Simulation summary

## GdYH$_{2}$Br$_{4}$ (P$\bar{6}$m2)
r²SCAN+rVV10 results
electrons per atom (filled shells, Gd 5d): 1.9
electrons per atom (filled shells, Gd 4f): 7.1
band centre from the valence band top (filled shells, Gd 4f): -3.73 eV
electrons per atom (filled shells, Y 4d): 1.8
electrons per atom (filled shells, H 1s): 1.2
band centre from the valence band top (filled shells, H 1s): -2.22 eV

## Ca$_{2}$YPt$_{2}$ (P4/mbm)
r2SCAN meta-GGA results
electrons per atom (filled shells, Y 4d): 2.1
band centre from the Fermi level (filled shells, Y 4d): -2.10 eV
electrons per atom (filled shells, Pt 5d): 9.3
band centre from the Fermi level (filled shells, Pt 5d): -3.16 eV

## Y3Ni4In2 (C2/m)
r2SCAN meta-GGA results
electrons per atom (filled shells, In 5p): 2.6
band centre from the Fermi level (filled shells, In 5p): -2.68 eV

## C7H5AgN2 (P2_1/c)
r²SCAN+rVV10 results
electrons per atom (filled shells, H 1s): 0.7
band centre from the valence band top (filled shells, H 1s): -6.49 eV